DFT results

MnFeZn4 (space group P4/mmm) by PBEsol → S-wave velocity of the polycrystalline material 2.461 km s⁻¹, Debye temperature (elastic) 351.0 K
Na2YScSe4 (space group P2/m) by HSE06 → volume 24.4 Å³/atom
YCu2GeAs (space group I4mm) by PBEsol → volume 16.6 Å³/atom
WRuSi2 (space group P-6m2) by r²SCAN → phonon resistivity ρ_ph perpendicular to c at T = 300 K 19.15 micro-ohm cm, e-ph resistivity at 300 K (I ∥ c) 62.19 micro-ohm cm, electron-phonon interaction constant lambda 0.456, electron mean free path at 300 K 6.124 nm
SrMoO4 (space group Cmcm) by GW (G0W0@PBEsol) → theoretical E_g^dir 6.425 eV
Mo4W5 (space group P-3m1), [1-100]–[0001] shear strain: +4.5% by PBEsol → lowest zone-center optical phonon frequency (negative if imaginary) 114.4 cm⁻¹
BaCu2 (space group Fd-3m) by HSE06 → theoretical energy gap 0.00 eV
Mg2Sc2Co (space group I4/mmm) by HSE06 → average DOS within approximately ±0.4 eV of the Fermi level 0.288 states/eV per atom, degree of spin polarisation around E_F 35.57 %, highest spin magnetic moment among all atomic sites 1.755 μ_B
Sc4IrPd3 (space group P4/mmm) by r²SCAN → mass density 8.192 g/cm^3, average distance from each atom to its closest neighbor 2.825 Å, unit-cell edge length a 3.232 Å, lattice constant c 13.41 Å, average of the 8 shortest interatomic distances from the Ir site 2.803 Å
Ti2NbMo3 (space group Pm) by HSE06 → volume 16.0 Å³/atom
HgCN2 (space group I-42d) by MS1 → theoretical energy gap 2.24 eV
Fe5Rh (space group C2/m) by MACE-MPA-0 (machine-learned potential) → lowest zone-center optical phonon frequency (negative if imaginary) 138.9 cm⁻¹
La3AlO (space group Pm-3m), [110]–[001] shear strain: +2.25% by PBEsol → average DOS within approximately ±0.2 eV of the Fermi level 0.627 states/eV per atom, strain energy E_s 1.220 meV per atom, τ_shear 0.755 GPa
Ru3CdAl4 (space group Pmmm) by WC → average DOS within approximately ±0.2 eV of the Fermi level 0.315 states/eV per atom
CsRbH2S2 (space group Pm), biaxially strained by -0.75% in the (100) plane by PBEsol → strain energy E_s 0.181 meV per atom, average in-plane stress (tensile positive) -0.140 GPa
Ag2ZnSiS3Se (space group Cm), on the lattice of Ag2CdSiS3Se by r²SCAN → lowest zone-center optical phonon frequency (negative if imaginary) 46.43 cm⁻¹